1. cubic IrRuZnGa (F4̄3m), +2% equibiaxial strain in (110): r²SCAN ρ_calc 12.81 g/cc, average nearest-neighbor distance 2.589 Å, shortest Ga nearest-neighbour distance 2.586 Å, maximum first-shell bond length around gallium 2.660 Å, out-of-plane strain normal to (110) -1.653 %
2. triclinic Sc₂IrNi₂Pt (P1̄): r²SCAN ρ_calc 10.89 g/cc, average nearest-neighbor distance 2.601 Å
3. orthorhombic BaAlCuS₃ (Cmcm): r²SCAN ρ_calc 4.460 g/cc, average nearest-neighbor distance 2.454 Å, unit-cell parameter a 3.765 Å, unit-cell parameter b 13.24 Å, cell parameter along the c axis 9.679 Å, ⟨d⟩ from the Al site to its 6 NNs 2.514 Å
4. orthorhombic CrIr₃Rh₂ (Amm2): r²SCAN (remark: doubtful) ρ_calc 16.94 g/cc